DFT results

According to PET-OMat-S (machine-learned potential), trigonal MoWSb2 [P-3m1] has a formation energy of 0.53 eV/atom.
According to PBEsol, cubic Ba2RuTaO6 [Fm-3m] has a volume of 13.1 Å³/atom.
Experimentally, ZrS2 (phase not stated) has a density of 3.87 g/cm³ (hexagonal). According to PBEsol, ZrS2 [P21/c] has a density of 4.333 g/cm³, a mean distance to the nearest neighbour of 2.519 Å, a lattice constant a of 6.043 Å, a lattice constant b of 6.340 Å, a lattice constant c of 6.300 Å and a β of the conventional cell of 99.31 °.
At the PBE level, rhombohedral Zr2V3N5 [R-3m] (uniaxially strained by -0.75% along [0001]) shows a volume of 10.1 Å³/atom.